DFT results

formula, space group, theory, DOS(E_F) [per eV per atom]
hexagonal AgHf6As2, P-62m, r²SCAN, 0.63